DFT results

| Formula | Space group | Theory | Result |
|---|---|---|---|
| Cs6CaF8 | R-3 | r2SCAN with spin–orbit coupling | valence-band spin splitting Δv 0.00 meV; valence-band spin-splitting coefficient α 0.00 eV Å; CB spin splitting 0.00 meV; spin-splitting parameter α of the conduction band 0.00 eV Å |
| Li4 Ni1 O6 Pb1 | C2 | r2SCAN with spin–orbit coupling | valence-band spin splitting Δv 0.00 meV; CB spin splitting 0.00 meV |